Calculated properties

bixbyite diindium trioxide (Ia3̄, no. 206), Pd substitutional on In, charge 0, spin 1/2, on the In site with 6 O at a mean 2.18 Å, about Ci symmetry, nucleus: O with 1 Pd at 2.06 Å and 3 In at 2.18 to 2.24 Å, 2.06 Å from the atom with the most spin, mean of 2 alike / DFT-HSE06 / smallest-magnitude principal value of the ¹⁷O hyperfine tensor: -10.1 MHz / oxygen-17 hyperfine interaction tensor eigenvalue with the middle absolute value: -10.2 MHz / largest-magnitude principal value of the ¹⁷O hyperfine tensor: -19.1 MHz / core contribution to the ¹⁷O Fermi contact term: 1.70 MHz
Si(OH)₃-NHSiH₃ + HF reaction in water (Si–N bond breaking, silicon nitride cluster model), with 1 more explicit water and 1 M etchant, adduct-forming associative path / DLPNO-CCSD(T)/CBS//B3LYP-D4 plus ωB97M-V/SMD solvation (remark: this method missed its lab check; ωB97M-V's Si-N barriers are far below those from measured etch rates) / Gibbs energy of activation at 25 °C taken as the largest increase from the reactants or any preceding minimum: 70.2 kJ mol⁻¹ / log10 of the Eyring rate constant per bond (s⁻¹) at 25 °C and 1 M etchant: 0.5
S on Te's site in free-standing monolayer 2H-WTe2 / dielectric-dependent range-separated hybrid r2SCAN / preferred charge state when the Fermi level lies at the middle of the band gap: 0.00 e / sole stable charge state: 0.00 e
Mg atom occupying an Ti site in amorphous Ti₄₇N₃₃O₂₀, averaged over sites / RPBE on r2SCAN geometries (remark: not checked against measurements; a learned potential made the glass) / substitution energy with bulk Mg and bulk Ti as reference states: 1.43 eV
w-aluminium nitride, defect pair of a Ge substitutional on Al and a missing N atom, M_tot = 1 μ_B at q = -1, M_tot = 0 μ_B at q = -2, metastable state at q = -2 / r2SCAN + one-dimensional multiphonon theory with HSE06 coupling (remark: one charge is never the lowest (negative U); a lower electronic state was found; other routes probably dominate; depends on where the coupling is taken; such values missed their lab check badly, and real capture can be far faster) / direct multiphonon electron capture cross-section at 300 K, charge state -1: 4.3e-21 cm²
monoclinic hafnium(IV) oxide, defect pair of a Mg substitutional on Hf and an Y substitutional on Hf, lowest-energy structure taken separately for each charge / DFT-r2SCAN (remark: not checked against measurements) / V_rel (q = 0): 6.9 Å3
interstitial Si near the interface of SiO2 on Si(001) (model 3), host: amorphous SiO₂, depth from interface 1: 0.2 Å, coordination at charge +2: 2 O + 2 Si, at charge 0: 1 O + 2 Si / DFT-HSE06 (remark: one site in one model) / net spin magnetic moment in charge state +2: 0.00 Bohr magnetons / shortest interatomic distance from the Si atom to a bonded neighbour, O, charge state +2: 1.750 angstrom / IAO charge of the Si atom, charge state +2: 0.77 e
wurtzite gallium mononitride (P6₃mc, no. 186), defect pair of a Be substitutional on Ga and a S substitutional on N, charge 0, Cs symmetry, local vibrational mode: the 3rd highest of 5, mostly of atoms other than the defect's Be, in a phonon gap / DFT-r2SCAN (remark: its lab check passed, but had no case like this) / isotopic shift of the harmonic frequency on replacing ³²S with ³⁴S at one site 2.14 Å from the Be atom of the defect: -8.8 1/cm
VN (P-6m2), K migration by the vacancy mechanism, on V's site, paired with a vacancy of V / RPBE on r2SCAN geometries (remark: not checked against measurements; a structure wasn't relaxed in its final electronic state) / solute–vacancy binding energy (positive = attractive): 1.18 eV
antipolar orthorhombic (Pbca) Hf0.25Zr0.75O2 with Ge on 3.12% of the cation sites, stress-free, one quasi-random Zr24Hf7GeO64 cell / DFT (LDA) (remark: not checked against measurements) / smallest of the three pseudocubic lattice parameters: 4.973 angstrom / intermediate pseudocubic lattice parameter: 5.017 angstrom / longest pseudocubic axis: 5.190 angstrom
Br₂ + AlCl₂(PH₂)(H₂O) → PH₂Br + AlBrCl₂(H₂O) (in water), pure water as a continuum only, non-dissociated solutes at 1 mol/L / LC-ωPBE-D3(BJ)/SMD//B3LYP-D4 (remark: checked against only a few measurements) / change in Gibbs energy on reaction at 25 °C: -228.4 kJ mol⁻¹
otherwise H-covered Si(110), band of the bend of SiH bonded to three Si (the lower in wavenumber of 2 such; 2 modes per cell) at the reacting site after the step Ge2H6(g) → GeH3* + GeH3* (at two bonded surface atoms (bare Si and bare Ge)), 1.3 nm² cell / r2SCAN+rVV10 (remark: not checked against measurements; the product may have lower forms) / IR band intensity per simulation cell (electric field along the surface normal): 1.1 km/mol
α-quartz SiO2 (P3221), Ge on Si's site next to interstitial Na, net spin 0 μB at charge +1 and 1 μB at charge 0, in a metastable form at charge +1 / r2SCAN + one-dimensional multiphonon theory with HSE06 coupling (remark: one charge is never the lowest (negative U); one vibration describes it poorly; such values missed their lab check badly, and real capture can be far faster) / σp(T = 300 K) for direct multiphonon capture of a hole at a defect of charge 0: 4.3e-22 cm²
beta-gallium sesquioxide (C2/m, no. 12), defect pair of a C substitutional on O and H in an interstitial position, O site with 3 Ga ligands, mean bond length 1.91 Å, net spin moment 1 μB when the charge is 0 and 0 μB when it is -1 / DD-r2SCAN (remark: one charge is never the lowest (negative U); such values missed their lab check) / vertical emission energy for radiative electron capture at charge state 0: 1.04 eV / E_abs for electron photoemission to the conduction band from q = -1 (vertical): 3.46 eV
zinc blende gallium monoarsenide, defect pair of a Si substitutional on As and a missing As atom, charge +1, spin 1/2, about Cs symmetry, nucleus: As with 4 Ga at 2.45 to 2.48 Å, 2.46 Å from the atom with the most spin, mean of 2 alike / r2SCAN on HSE06 geometries (remark: this charge is never the stable one) / arsenic-75 quadrupolar coupling constant CQ: 27.0 MHz / integrated spin magnetization in the atom's Voronoi volume: 0.040 electrons
cubic boron nitride, B on the N site, charge +3, spin 1/2, about C1 symmetry, nucleus: B with 3 N at 1.52 to 1.57 Å and 1 B at 1.74 Å, 1.74 Å from the atom with the most spin / DFT-HSE06 (remark: this charge is never the stable one; in a test radical the isotropic part was over 25% off the all-electron value) / smallest-magnitude principal value of the ¹¹B hyperfine tensor: 25.8 MHz / principal ¹¹B hyperfine coupling constant with the second-largest absolute value: 27.9 MHz / ¹¹B hyperfine tensor eigenvalue of largest magnitude: 80.9 MHz / core-polarization contribution to the ¹¹B isotropic hyperfine coupling constant: -21.8 MHz